Simulation summary

| formula | symmetry | system | theory | theoretical VBM–CBM gap [eV] |
|---|---|---|---|---|
| Lu3Y2GaN6 | P-6m2 | - | DSH | 2.59 |
| HfTeF2 | R3m | - | HSE | 2.16 |
| Ga5N4As | Imm2 | lattice fixed to that of Al5N4As | HISS | 0.00 |
| antifluorite rubidium selenide | Fm-3m | - | GGA-PBEsol | 1.81 |